First-principles data

- reaction Ti(CH3CH(CH3)O)4* → Ti(CH3CH(CH3)O)3(CH3C(CH3)O)* + H* on Si-terminated C54-TiSi2(111) precovered with 7.7 Cl per nm², surface cell area 1.82 nm²: RPBE//rev-vdW-DF2 (remark: the surface itself rearranges; the layer rearranges into a higher form than its reference, and a lower one may exist; may include a further rebuilding of the surface; any barrier to entering the layer is left out) energy of the transition state relative to the gas-phase reactant 3.36 eV